When the Y_La-Y_La complex in hexagonal La2O3 in P-3m1, no. 164 (charge +1, spin 1/2, about Cs symmetry, nucleus: O with 2 Y at 2.28 Å, 1 O at 2.36 Å and 2 La at 2.50 to 2.74 Å, 2.36 Å from the atom with the most spin) is calculated with r²SCAN on HSE06 geometries, the C_Q(¹⁷O) is -6.58 MHz and the Voronoi spin population of the atom is 0.380 electrons.
We ran r²SCAN on the Al_Ga-Si_Ga complex in monoclinic Ga2O3 (charge +1, at a 6-fold site of Ga and a 4-fold site of Ga, Cs symmetry, local vibrational mode: the highest of 4, mainly a stretch of O-Si) and found that its modal KE fraction (O neighbour, 1.65 Å from defect Si) is 0.43, its mode kinetic energy fraction on the defect Si is 0.36 and its modal KE fraction (O neighbour, 1.66 Å from defect Si) is 0.08.
We ran RPBE//rev-vdW-DF2 on the dissociation of adsorbed SiH(CH3)3 into adsorbed Si(CH3)3 and H on Si-precovered Mo(110) (10.7 Si atoms per nm²) (cell cross-section 1.12 nm^2) and found that its apparent activation energy relative to the gas-phase reactant is 0.52 eV.
We ran r²SCAN+rVV10//rev-vdW-DF2 on CH3CHOH* on dmbd-precovered Ru(0001) (1.3 dmbd/nm²) (1.59 nm² cell, dmbd: 2,3-dimethylbutadiene) (remark: the same calculation in rev-vdW-DF2 missed its lab check on clean surfaces; the clean surface's cell may differ in width) and found that its shift in adsorption energy vs. the clean surface (positive if weaker) is 0.14 eV.
When Ti_V in VN in P-6m2, no. 187 is calculated with r²SCAN, the partial charge on titanium from Bader analysis is 1.70 e, the local magnetic moment on Ti is 0 μB, the V_rel is 2.3 Å3, the minimum Ti-N distance is 2.08 Å and the minimum Ti-V distance is 2.64 Å.
When Sb_i in amorphous Al2O3 (defect charge +1, E_F at mid-gap, mean over cells (lowest-energy site in each)) is calculated with r²SCAN (remark: not checked against measurements; a learned potential made the glass), the E_sol (ref. free Sb atom) is 0.25 eV.
When a Hf atom (bonded to 4 O, and to 2 O of the surface) of intact adsorbed Hf(OtBu)4 on hydroxylated monoclinic HfO2(-111) surface (2.3 terminal OH/nm², 2.3 bridging OH/nm²) (at a coverage of 0.57/nm²) is calculated with PBEsol ΔSCF on r²SCAN+rVV10 geometries (remark: not checked against measurements; less sure for a transition metal in a compound), the core-level Hf 4f7/2 binding-energy shift (relative to Hf bonded to 4 O in gaseous Hf(OtBu)4) is 0.23 eV.
When the C_P-Si_In complex in InP (charge 0, C3v symmetry, local vibrational mode: the highest of 6 found about its light atoms, shared by the defect's Si and C) is calculated with r²SCAN (remark: further local modes may be missing), the harmonic vibrational frequency shift on substituting ¹³C for the defect's ¹²C is -20.6 cm⁻¹ and the change in harmonic wavenumber when the defect's silicon-28 atom is replaced by silicon-30 is -4.2 cm⁻¹.